First-principles data

CuSnP2 (space group I-42d), (110) facet, slab thickness = 7.9 Å by PBE -> mean density of states in a window of roughly ±0.2 eV centred on E_F 0.474 states/eV per atom